DFT results

Q: What does ωB97M-V//r2SCAN+rVV10 give for the reaction Hhfac → hfac* + H* (by O-H scission, opening one of the surface's Si-O bonds; Hhfac = hexafluoroacetylacetone (enol)) on methylated amorphous SiO2 as a model for SiOCH, with 2.8 Si–CH3 nm⁻² and 1.4 OH nm⁻² (slab cell with a surface area of 1.45 nm²) (remark: not checked against measurements; one patch of a glass that a learned potential made; the slab may have a lower form)?
A: The reaction energy from the separated reactants to the adsorbed products is 0.08 eV.

Q: What does HISS give for substitutional N at the O site in low-density amorphous InGaZnO4 (ρ = 4.75 g/cm³) (threefold O site in the pristine host with Zn at 2.06 Å and In at 2.07 and 2.09 Å, E_F = E_C, ½N2 and ½O2 as references) (remark: a learned potential made the glass; not checked against measurements, and a related check on crystals missed; a single hole may be bound too weakly; one site in one model)?
A: The defect formation energy, q = 0 is 4.25 eV.

Q: What does B3LYP-D4/C-PCM with no outer waters give for aqueous-phase [MoO2(HPO4)(OH)(H2O)2]− (distorted octahedral, singlet, ligand bound by 1 phosphoryl O, protonated at phosphoryl O; ligand, in any protonation state: phosphate)?
A: The bond length r(O-H) at the H bearing the most positive charge is 0.972 Å, the zero-point energy is 256.9 kJ mol⁻¹ and the coordination number of the Mo center is 6.

Task: estimate the CCSD(T)//ωB97X-D3(BJ) result for gaseous CH2OH (name: hydroxymethyl radical) (remark: not checked against measurements).
Answer: vertical ionisation energy (VIE) 7.99 eV

Task: estimate the PBEsol ΔSCF on r2SCAN+rVV10 geometries result for a C atom (bonded to H, 2 C and Mg; C-C 1.39 to 1.44 Å, C-Mg 2.40 Å) of intact adsorbed MgCp2 on Mo(110), with half a layer of O in threefold hollows (2×1) (coverage 0.89 per nm²) (remark: its lab check passed, but had no case like this; partly dissociated, with a bond stretched by over 18%).
Answer: C 1s core-level binding energy (CLBE, Fermi-level reference, aligned to one measured peak) 283.99 eV

Task: estimate the ωB97M-V/C-PCM//B3LYP-D4 result for the aqueous cleavage of the Ge-O bond of GeH(GeH3)2-OH (a cluster model of germanium) by H2O2 (keeping its O-O bond) (3 further explicit waters, etchant at 1 mol/L, associative path) (remark: this method missed its lab check).
Answer: Gibbs free energy of the reactant complex relative to the separated reactants at 25 °C 32.1 kJ mol⁻¹, Gibbs free energy of the first transition state (Ge-O bond formation and 2 H transfers) relative to the separated reactants at 25 °C 106.7 kJ mol⁻¹, G_rel of the intermediate (adduct, 25 °C, separated reactants as reference) 102.9 kJ mol⁻¹, ΔG(TS2, Ge–O cleavage + 2 H transfers) vs. separated reactants at 25 °C 102.8 kJ mol⁻¹ and ΔG of the product complex vs. separated reactants (25 °C) 23.0 kJ mol⁻¹

Task: estimate the r2SCAN+rVV10 result for Si2H6 on clean NiAl(110) (1.08 intact molecules per nm²) (remark: partly dissociated, with a bond stretched by over 18%).
Answer: shortest bond from adsorbate Si to surface Ni 2.28 Å, shortest bond from adsorbate H to surface Ni 1.55 Å, largest Δd(Si-Si) on adsorption 0.549 Å and largest-magnitude change in Si-H bond length on adsorption (signed) 0.223 Å

Q: What does ωB97M-V/SMD//B3LYP-D4 give for the aqueous cleavage of the Si-C bond of Si(OH)3-CH=CH2 (a cluster model of a low-k film, as made or after a plasma) by OH⁻ (3 further explicit waters, etchant at 1 mol/L, associative path) (remark: this method missed its lab check; B3LYP-D4 and ωB97M-V disagree, so the saddle may be misplaced)?
A: The free energy of activation ΔG_act (25 °C, max. rise from reactants or any prior minimum) is 106.7 kJ mol⁻¹, the common logarithm of the transition-state theory (TST) rate per bond per second in 1 molar etchant at 25 °C is -5.9 and the base-10 logarithm of the second-order rate constant per bond in L/(mol·s) from the Eyring equation at 25 °C and infinite dilution is -4.6.

Q: What does LAK on r2SCAN geometries give for a Zn atom (neighbours O at 1.95, 1.95, 1.97 and 2.06 Å; H at 2.03 Å; nearest metal Zn at 2.92 Å; 2.03 Å from the defect) at interstitial H (charge 0; as H on metal; nearest metals Zn at 2.0 Å, Zn at 2.1 Å, Ga at 2.8 Å, Zn at 2.9 Å and Ga at 3.0 Å) in amorphous indium gallium zinc oxide with an atomic ratio of In:Ga:Zn = 2:2:1 (remark: a learned potential made the glass; the isotropic part lacks core polarization; this form is never the stable one in HSE06)?
A: The isotropic HFCC of ⁶⁷Zn is -35.2 MHz, the smallest-magnitude principal component of the zinc-67 hyperfine interaction is -28.3 MHz, the intermediate-magnitude ⁶⁷Zn A-tensor principal component is -36.7 MHz and the ⁶⁷Zn hyperfine principal value (largest in magnitude) is -40.7 MHz.

Q: What does HSE06-D3(BJ)//r2SCAN+rVV10 give for the reaction O-H* + Hf(MeCp)2Me2 → O-Hf(MeCp)2Me* + CH4 (Hf(MeCp)2Me2 = dimethylbis(methylcyclopentadienyl)hafnium) at a full inhibitor layer of (dimethylamino)trimethylsilane (bound by SiMe3(NMe2) + H* → SiC3H9* + C2H7N; 2.5 per nm²) on amorphous HfO2 with 6.7 OH per nm² (1.19 nm² cell) (remark: not checked against measurements; a surface atom is drawn up, over an unknown barrier; an unconfirmed saddle; one patch of a glass that a learned potential made)?
A: The TS energy relative to separated reactants is 1.59 eV, the activation barrier from the adsorbed state is 2.49 eV and the change in transition-state energy due to the inhibitor (inhibited − uninhibited, most favorable site on each) is 2.22 eV.

Task: estimate the r2SCAN + Boltzmann transport result for MnP-type PdSi (remark: this method missed its lab check).
Answer: electron mean free path λ along a at 295 K, from the ρλ product and the phonon-limited resistivity 8.95 nm, phonon-limited electron mean free path at 295 K along the b axis, calculated as ρλ divided by the phonon-limited resistivity 8.92 nm, electron mean free path λ along c at 295 K, from the ρλ product and the phonon-limited resistivity 10.1 nm, current-weighted electron MFP along a at 295 K 9.39 nm, current-weighted electron mean free path along the b axis at 295 K 9.40 nm and c-axis electron mean free path at 295 K (current-weighted average) 10.4 nm

Task: estimate the HSE06 (relaxed in HSE06) result for self-trapped holes (a peroxide at charge +2) in amorphous In-Ga-Zn oxide (In:Ga:Zn = 4:2:3) (remark: a learned potential made the glass; not checked against measurements, and a related check on crystals missed).
Answer: standard deviation over sites at the top of the valence band of the effective correlation energy U 0.27 eV

Task: estimate the TASK on r2SCAN geometries result for hexagonal ZnO (P63mc) in which Ge substitutes for 2.08% of the Zn (dopant concentration 8.8×10²⁰ cm⁻³) (periodic dopants in charge state q = 0, undoped lattice parameters from r2SCAN, w/o SOC) (remark: the same calculation in HSE06 missed its lab check).
Answer: conductivity effective mass along c (pristine host, rigid-band model, same electron density) 0.491 m0 and optical effective mass for E ⊥ c (pure host, rigid bands, equal electron count) 0.513 m0

Q: What does HSE06 give for lithium ad-atom on a single freestanding sheet of 2H-phase MoTe2 (remark: such values missed their lab check)?
A: The E(0/+1) - E_VBM is 0.95 eV, the E_CBM - E(0/+1) is 0.62 eV and the charge-state transition energy E(+1/0) on the absolute vacuum scale is -4.26 eV.

Q: What does B3LYP-D4/C-PCM give for the first transition state (TS1) for OH⁻ attack on SiH(GeH3)(OH)-GeH3 (a cluster representing SiGe) leading to Si–Ge bond rupture in water (3 further explicit waters, etchant at 1 mol/L, associative path; at this point: Si-O forms and H transfer)?
A: The r(Si–Ge_leaving) is 2.389 Å, the imaginary frequency (absolute value) is 83 1/cm, the bond-forming Si–O distance is 2.575 Å and the attack angle relative to the bond to the leaving group is 78 degrees.

Task: estimate the r2SCAN result for hcp-Re symmetric tilt GB, GB plane (11-27), tilt axis [1-100] (remark: not checked against measurements; may depend on the cell's size).
Answer: work of separation, W_sep 5.43 J/m²